A15 Cr₃Pt (Pm-3n symmetry before relaxation) was studied in vdW-DF-C09, where its density of states within about 0.2 eV of the Fermi level equals 1.474 states/eV per atom.

rhombohedral manganese cobalt nickel antimonide Mn₂CoNiSb₂ (space group R3m) (at p = 3 GPa) was studied in PW91, where its density of states within about 0.2 eV of the Fermi level equals 0.352 states/eV per atom, its spin polarisation near the Fermi level equals 95.34 % and its largest spin moment on one atom equals 3.402 μB.

Within PBE, tetragonal intermetallic Ti₂NbRu₃ (space group P4/mmm) is found to have a density of states within about 0.2 eV of the Fermi level of 0.555 states/eV per atom.

Within PBEsol, monoclinic barium copper arsenide BaCu₂As₂ (space group C2/m) is found to have a density of states within about 0.2 eV of the Fermi level of 0.446 states/eV per atom.

Within PBE, PtPdGeSi (space group P21/m) (-0.5% biaxial strain in the (100) plane) is found to have a density of states within about 0.2 eV of the Fermi level of 0.268 states/eV per atom.

A 2D slab of hafnium tin telluride HfSnTe₄ was studied in PBEsol, where its density of states within about 0.2 eV of the Fermi level equals 0.338 states/eV per atom.

Within PBE, bcc Ni is found to have a density of states within about 0.2 eV of the Fermi level of 1.756 states/eV per atom, a spin polarisation near the Fermi level of -70.28 %, a largest spin moment on one atom of 0.590 μB and an energy relative to the fcc structure of 94.25 meV/atom. Experimentally, Ni (fcc, Fm-3m) has an ordered moment of 0.6 μB (for Ni, 0 K, neutron diffraction).

Within PBEsol, rhombohedral hafnium niobium vanadium carbide Hf₂Nb₂VC₅ (space group R3m) (at p = 1.5 GPa) is found to have a density of states within about 0.2 eV of the Fermi level of 0.342 states/eV per atom.

Within PBE, monoclinic titanium iridium silicide Ti₃IrSi₄ (space group Pm) (+0.5% (001) biaxial strain) is found to have a density of states within about 0.2 eV of the Fermi level of 0.550 states/eV per atom, an energy relative to the unstrained cell of 0.510 meV/atom and a mean in-plane stress, positive in tension of 1.135 GPa.

WRuO4 (space group P-6m2) was studied in PBE+D3(BJ), where its density of states within about 0.2 eV of the Fermi level equals 0.625 states/eV per atom, its spin polarisation near the Fermi level equals 26.50 % and its largest spin moment on one atom equals 0.515 μB.

CsCl-type AgMg was studied in PBE+D3(BJ), where its density of states within about 0.2 eV of the Fermi level equals 0.264 states/eV per atom and its mean Fermi velocity equals 13.53 10⁵ m/s.

PtSiCSn (space group P3m1) (at 12 GPa) was studied in rev-vdW-DF2, where its density of states within about 0.2 eV of the Fermi level equals 0.282 states/eV per atom.